Simulation summary

## interstitial C segregated to the B20 CoSi(001)/TiN(111) interface with Ti termination of the TiN, Γ = 1/1.15 atoms/nm², 6:15 interface supercell, twisted by 0°, TiN lattice strained 1.5% and -2.4%
RPBE results
remark: not checked against measurements; an idealized interface, with no sites tried inside the TiN; the interface was relaxed in a higher electronic state
most negative segregation energy from an interstitial site in bulk CoSi (negative if segregation is favoured): -3.65 eV